Within r2SCAN+rVV10, orthorhombic potassium tin selenide (K2SnSe3) [#64] is found to have a theoretical electronic band gap of 1.87 eV. Within r²SCAN, interstitial He in V3N2 [R-3c] is found to have a binding energy of a single interstitial He atom of -3.99 eV, a volume change on inserting one He atom of 4.4 Å^3 and a ΔM_tot of the cell on adding one He atom of 0.91 μB. Within derived from HSE06, and from the study of doping limits (r2SCAN+rVV10, against HSE06's band edges), orthorhombic Cu2SiS3 [#36] is found to have a Fermi energy range ΔE_F between the two doping limits of 1.66 eV. rock-salt praseodymium nitride was studied in r²SCAN (remark: 4f moments left out), where its net magnetization equals 0.00 μB/atom. Within r²SCAN, monoclinic Y2Ni2Cu15 intermetallic [#12] is found to have a shear modulus G of 60 GPa and a Young's modulus E of 157 GPa. Within r²SCAN, GdTa3O9 [Pnma] is found to have a heat of formation of -3.28 eV atom⁻¹. The (10-1) facet of monoclinic SrLa8Ir5 intermetallic [#12] was studied in r²SCAN (remark: perhaps lowered by a distortion), where its E_surf equals 0.63 J/m^2. cubic protactinium arsenide (PaAs) [#225] was studied in r²SCAN, where its shear modulus G equals 64 GPa and its Young's modulus E equals 163 GPa. Within band alignment in G0W0 (on r2SCAN's bands), the (010) facet of orthorhombic BaTiO3 (barium titanate) [#38] is found to have an E_vac − E_VBM at the G0W0 level of 7.06 eV and an electron affinity from one-shot GW of 3.17 eV. When BaTiO3 (P4mm) is measured, the electron affinity is 3.82 eV. Nb2F5 [Im-3m] was studied in r2SCAN+rVV10, averaged at 300 K, where its mean hole effective mass m_h* equals 25.88 mₑ. Within r²SCAN, cubic silver niobium selenide (Ag3NbSe4) [#215] is found to have a volume of 29.8 Å³/atom. Within r²SCAN, the (100) facet of cubic dysprosium cadmium sulfide (Dy2CdS4) [#227] (same orientation, cut at a different position) (remark: may be polar) is found to have an E_surf of 0.78 J/m^2.